Computed values

formula & case & functional & remark & result & experiment \\
\hline
decomposition of H$_{2}$O* to OH* + H* over silicon-terminated tetragonal MoSi$_{2}$(112) with preadsorbed oxygen (12.1 atoms/nm²) & 1.24 nm² cell & rev-vdW-DF2 & this method missed its lab check on clean surfaces' barriers; the layer has a lower arrangement that the search missed; the surface itself rearranges; may include a further rebuilding of the surface; any barrier to entering the layer is left out & transition-state level on the energy profile, with the gas-phase reactant as zero -0.56 eV & - \\
amorphous indium gallium zinc oxide with an atomic ratio of In:Ga:Zn = 10:1:1 & In atom (neighbours O at 2.04, 2.08, 2.19, 2.21 and 2.23 Å; nearest metal Ga at 3.11 Å; 4.12 Å from the defect) at interstitial H (charge 0; as H on metal; nearest metals Zn at 1.7 Å, In at 2.2 Å, In at 2.8 Å, In at 3.0 Å and Ga at 3.2 Å) & LAK on r²SCAN geometries & a learned potential made the glass; the structure isn't a minimum in HSE06; the isotropic part lacks core polarization; this form is never the stable one in HSE06 & isotropic ¹¹⁵In HFCC -80.0 MHz; smallest-magnitude principal value of the ¹¹⁵In hyperfine tensor -73.9 MHz; second-strongest principal hyperfine coupling to the indium-115 nucleus -81.9 MHz; ¹¹⁵In hyperfine coupling tensor principal component (largest in magnitude) -84.2 MHz & - \\
clean Si(100)-p(2×2) surface with asymmetric dimers & Cl atom (in CH3Cl2Si; bonded to Si; one of 2 alike) of reacted SiMeCl3 (split into CH3Cl2Si (on Si) and Cl (on Si)), coverage 0.85 per nm² & r²SCAN ΔSCF on r²SCAN+rVV10 geometries & its lab check passed, but had no case like this; other products may be lower & Cl 2p3/2 binding energy (referenced to the vacuum level of the adsorbate-free surface, calibrated to one measured line) 204.71 eV & - \\
180° domain wall of (100) orientation in ZrO$_{2}$ in its polar orthorhombic Pca2_1 structure & with the tetragonal pattern kept and the polar layers in register, strained across the polar axis by +1.5% along a and 0% along b & PBEsol & not checked against measurements & domain wall energy per unit area 190.9 mJ/m²; rigid-wall hopping barrier for one step, O staying in its cation tetrahedron 83.0 mJ/m²; cross-wall polarization change (O staying in its cation tetrahedron) 103.1 μC/cm² & - \\
elementary step cyclo[CH$_{2}$CH$_{2}$CHCHCH]* → CpH* + H* over Ru(10-15) & - & rev-vdW-DF2 & this method missed its lab check & intrinsic activation energy of the surface step, from the adsorbed reactant 0.15 eV & - \\
alpha-Al$_{2}$O$_{3}$ & Ce$_{\mathrm{Al}}$ & DD-RSH-CAM & less sure for a partly filled d or f shell; the host's gap may be too wide; not checked against measurements & ε(+1/0) − E$_{v}$ 5.13 eV; E$_{c}$ − ε(+1/0) 4.85 eV & - \\
O$_{2}$ molecule at an interstitial site in amorphous InGaZnO with an In:Ga:Zn ratio of 2:3:1 & at a site beside a void where it rests at charge 0 as a triplet O2 molecule, with O bonded to no metal, and O bonded to no metal & HSE06 & a learned potential made the glass; not checked against measurements, and a related check on crystals missed; one site in one model & E$_{c}$ − ε(0/-1) 0.83 eV & - \\
amorphous AlF3 & reaction AlCl2* + F* + HCl(g) → AlCl3* + HF(g) at a top Al atom (originally bonded to 5 F), 1.39 nm² cell & ωB97M-V//r²SCAN+rVV10 & not checked against measurements; a state may be metastable; one site of one small amorphous model & energy change on ligand uptake 0.86 eV & - \\
the reaction 7/4 CoSi2(s) + SiH3N(CH3)2(g) → 1/4 Si3N4(s) + 7/4 CoSi(s) + 2 SiC(s) + 9/2 H2(g) & - & RPBE//rev-vdW-DF2 & not checked against measurements & electronic contribution to the reaction energy -0.74 eV; reaction free energy ΔG(T = 200 °C, p$_{i}$ = 1 bar for each gas) -2.96 eV; reaction free energy ΔG(T = 300 °C, p$_{i}$ = 1 bar for each gas) -3.28 eV; reaction free energy ΔG(T = 400 °C, p$_{i}$ = 1 bar for each gas) -3.61 eV & - \\
Cu$_{2}$O(100) with 5.6 bridging OH/nm² (model of native copper oxide) & reaction [C2H3O2]* + Ru(tmm)(CO)3 → [C2H3O2]Ru(tmm)(CO)2* + CO (Ru(tmm)(CO)3 = tricarbonyl(trimethylenemethane)ruthenium) at a full inhibitor layer of acetic acid (bound by AcOH + OH* → C2H3O2* + H2O; 5.6 per nm²), 1.43 nm² cell & rev-vdW-DF2//r²SCAN+rVV10 & not checked against measurements; an unconfirmed saddle & saddle-point energy relative to the isolated reactants 1.58 eV; activation barrier relative to the adsorbed state 1.95 eV & - \\
substitutional germanium on an ruthenium site in a-Ru$_{50}$Ta$_{50}$ & mean over sites & PBEsol on r²SCAN geometries & the same calculation in r2SCAN missed its lab check; a learned potential made the glass; only 1 site gave a value; sites were chosen for an easy hop of the host's atom & excess activation energy of vacancy-mediated hopping over Ru's own (hop barrier difference less vacancy binding) -0.37 eV & - \\
Rh + Ir system (two neutral atoms in free space) & lowest electronic state found, relative to the separate atoms & scalar-relativistic Hartree-Fock & not checked against measurements & energy relative to the separated atoms at R = 0.4 Å 7815.2 eV; energy relative to the separated atoms at R = 0.45 Å 5412.3 eV; energy relative to the separated atoms at R = 0.5 Å 3840.6 eV; energy relative to the separated atoms at R = 0.6 Å 2086.5 eV; energy relative to the separated atoms at R = 0.7 Å 1198.9 eV; energy relative to the separated atoms at R = 0.8 Å 698.3 eV & - \\
an In dangling bond (backed by two As and one O) near the interface of HfO2 on In-terminated InAs(001) & 0.3 Å into the InAs from interface 1, the upper cation-terminated (001) face of InAs against HfO2, total charge 0, reaction: In• + H2O → In-OH + H & r²SCAN+rVV10 & one path at one site in one model; the released atom ends up bonded, not free; an end point may not be fully relaxed; not checked against measurements & relative energy of the initial state (zero: separated neutral dangling bond and H$_{2}$O gas molecule) -0.72 eV & - \\
ClF3 adsorbed on bare Si0.5Ge0.5(100), with buckled dimers (p(2×2)) & coverage 0.82 per nm², reacted: split into Cl (on Ge) and 3 × F (on Si), 3 Cl-F bonds opened & r²SCAN+rVV10 & one random arrangement of the alloy & Σq_Bader over the original adsorbate atoms -3.17 e; ΔE$_{vac}$ on adsorption 0.74 eV & - \\
gas-phase ion-pair formation e⁻ + CuCp(CNMe) → Cu(CNMe)⁺ + Cp⁻ + e⁻ & CNMe: methyl isocyanide & B2GP-PLYP-D3(BJ)//ωB97X-D3(BJ) & not checked against measurements & minimum energy thermochemically required for the reaction at 0 K 7.55 eV & - \\
amorphous In2O3 & O atom (neighbours In at 2.15 Å (which has 6 O), In at 2.18 Å (5 O), In at 2.24 Å (4 O), In at 2.42 Å (5 O); 2.91 Å from the defect) at an O vacancy holding one H (charge +1; as H on metal; the missing O was bonded to 3 In; nearest metals In at 1.9 Å, In at 2.0 Å, In at 2.9 Å, In at 3.6 Å and In at 3.7 Å) & r2SCAN & not checked against measurements; a learned potential made the glass; without the cell's charged background, about 0.2 eV higher per unit of positive charge; with the core hole its sign may differ & initial-state chemical shift of the O 1s binding energy from its mean in the defect-free film 0.57 eV; initial-state O 1s core-level shift (CLS) from the same atom's binding energy in the pristine structure 0.23 eV & - \\
Cl_O defect in a-In-Ga-Zn-O with a cation ratio of In:Ga:Zn = 3:1:1 & at an O site originally bonded to Ga at 1.85 Å, Ga at 1.95 Å, In at 2.16 Å, Fermi level at the conduction band minimum, against ½Cl2 and ½O2 & HSE06 (relaxed in HSE06) & a learned potential made the glass; not checked against measurements; one site in one model & energy of formation for charge state +1 0.73 eV; energy of formation for charge state -1 3.87 eV & - \\
amorphous indium gallium zinc oxide with an atomic ratio of In:Ga:Zn = 1:1:2 & O atom (bonded to 2 In and 1 Zn; 2.66 Å from the defect) at interstitial H (charge -1; as H on metal; nearest metals Zn at 1.7 Å, In at 1.9 Å, Zn at 2.3 Å, Zn at 2.9 Å and Ga at 3.1 Å) & LAK on r²SCAN geometries & such values missed their lab check; a learned potential made the glass; usually not the lowest form at this charge; includes a lasting rearrangement of the glass & ¹⁷O quadrupole coupling C_Q (eQV_zz/h) 4.13 MHz & - \\
dissociation of adsorbed Ti(NH)I$_{2}$ into adsorbed TiNI$_{2}$ and H on the N/Ti-terminated TiN(100) surface & - & rev-vdW-DF2 & this method puts whole depositions too far uphill & ΔE$_{rxn}$ (species adsorbed separately) 0.75 eV & - \\
reaction TaH* → Ta* + H* on N-terminated ε-TaN(10-11) & - & rev-vdW-DF2 & this method puts whole depositions too far uphill & ΔE$_{rxn}$ (species adsorbed separately) 0.16 eV & - \\
Sn + Au system (two neutral atoms in free space) & lowest electronic state found, spin-unrestricted & scalar-relativistic r²SCAN & - & 2M_S at R = 0.4 Å 1; 2M_S at R = 0.45 Å 1; 2M_S at R = 0.5 Å 1; 2M_S at R = 0.7 Å 1; 2M_S at R = 0.8 Å 1; 2M_S at R = 0.9 Å 1 & - \\
F–Si bond scission of SiF* to F* + Si* over Rh(211) & - & r²SCAN+rVV10//rev-vdW-DF2 & the same calculation in rev-vdW-DF2 missed its lab check; the slab's lower magnetic state isn't used & intrinsic activation energy of the surface step, from the adsorbed reactant 1.93 eV & - \\
a-InGaZnO$_{4}$ model prepared by cooling at 270 K/ps & Zn atom (neighbours O at 1.92, 1.97, 1.97 and 1.97 Å; nearest metal Zn at 2.98 Å), defect-free, quenched sample 2 & r²SCAN ΔSCF & not checked against measurements; a learned potential made the glass & ΔE$_{B}$(Zn 2p) with respect to the pristine-film Zn average -0.48 eV & - \\
W(110) with a (2×1) array of threefold-coordinated O adatoms at a coverage of 0.5 ML & reaction SiMe3(NMe2) → C5H14NSi* + H* (by C-H scission, on the surface's metal atoms; SiMe3(NMe2) = (dimethylamino)trimethylsilane), 1.13 nm² cell, gas at 10 Pa & transition-state theory on rev-vdW-DF2//r²SCAN+rVV10 & this method missed its lab check on sticking probabilities; a lower path may exist; assumes that the H is carried off & log10 of the net turnover frequency in s⁻¹ at 150 °C, neglecting competing reactions 4.3; log10 of the net turnover frequency in s⁻¹ at 250 °C, neglecting competing reactions 3.8; log10 of the net turnover frequency in s⁻¹ at 350 °C, neglecting competing reactions 3.2; log10 of the net turnover frequency in s⁻¹ at 450 °C, neglecting competing reactions 2.8 & - \\
4H-SiC & Be$_{\mathrm{C}}$, on the 2a site with 4 Si neighbours at a mean 1.89 Å & G0W0@r²SCAN + r²SCAN relaxation energies & the host's gap may be too narrow; not converged with the cell's size; not checked against measurements & ε(-1/-2) − E$_{v}$ 2.44 eV & SiC (phase not stated): defect level above the valence band = 0.42 eV (for Be, Hall mobility, acceptor, one of two levels of double acceptor, simplified analysis, Hall measurements) \\
TiN(001)/monoclinic HfO$_{2}$(010)/TiN(001) capacitor with excess oxygen (7.5 atoms/nm²) & O atom (bonded to 2 Ti at 2.05 to 2.14 Å and 2 Hf at 2.17 to 2.18 Å; 2.1 Å into the monoclinic HfO2(010) from the electrode's outer plane) in a stack & r²SCAN ΔSCF & atoms' shifts narrowly missed their lab check; one small model of the interface; the oxide's binding energies are probably too high & E$_{B}$(O 1s) relative to E$_{F}$, calibrated to one measured peak 529.75 eV & - \\
two H sitting in one O vacancy of amorphous In-Ga-Zn oxide having In:Ga:Zn = 2:1:3 & mean over sites & HISS + transition-state theory with r²SCAN prefactors & a learned potential made the glass; not checked against measurements & lg(k/s⁻¹) for the lowest-barrier H jump from metal to metal at 100 °C in charge state 0 1.5; lg(k/s⁻¹) for the lowest-barrier H jump from metal to metal at 250 °C in charge state 0 4.8; lg(k/s⁻¹) for the lowest-barrier H jump from metal to metal at 400 °C in charge state 0 6.6 & - \\
the reactant complex of the gas-phase abstraction Ru(EtCp)(dmpd) + H → Ru(cyclo[C(CH2CH2)CHCHCHCH])(dmpd) + H2 & doublet; dmpd: 2,4-dimethylpentadienyl & PBE0-D3(BJ)//ωB97X-D3(BJ) & not checked against measurements & H(298 K) − ΣH(free reactants, 298 K) -73.5 kJ mol⁻¹ & - \\
amorphous indium gallium zinc oxide with an atomic ratio of In:Ga:Zn = 1:3:6 & O atom (bonded to 1 In, 1 Ga and 2 Zn; 2.61 Å from the defect) at an O vacancy holding two H (charge +2; as one H on metal and a hydroxyl; the missing O was bonded to 1 Ga and 3 Zn; nearest metals Ga at 1.8 Å, Zn at 2.1 Å, Zn at 2.3 Å, Zn at 2.8 Å and Zn at 3.3 Å) & LAK on r²SCAN geometries & such values missed their lab check; a learned potential made the glass; the structure isn't a minimum in HSE06; the sign means little, as η is near 1 & ¹⁷O quadrupole coupling C_Q (eQV_zz/h) -2.55 MHz & - \\
the gas-phase dissociative electron attachment e⁻ + B(iPr)Cl2 → B(iPr)Cl⁻ + Cl & - & B2GP-PLYP-D3(BJ)//ωB97X-D3(BJ) & not checked against measurements & minimum energy thermochemically required for the reaction at 0 K 4.56 eV & - \\
an isolated pair of neutral Se and Zr atoms & lowest electronic state found, head-on collision, by centre-of-mass energy & scalar-relativistic CCSD(T) & not checked against measurements & classical turning point at 3000 eV 0.4447 Å & - \\
gas-phase reaction Ru(C6H6)(dmbd) → Ru(C6H6) + dmbd & dmbd: 2,3-dimethylbutadiene & ωB97M-V//PBE0-D3(BJ) & not checked against measurements; unsure, as CCSD(T) disagrees & bond dissociation enthalpy at 298 K 336.4 kJ mol⁻¹; ΔG$_{r}$ at 298 K and 1 bar 278 kJ mol⁻¹; ΔG$_{r}$ at 500 K and 1 bar 238 kJ mol⁻¹; ΔG$_{r}$ at 700 K and 1 bar 198 kJ mol⁻¹ & - \\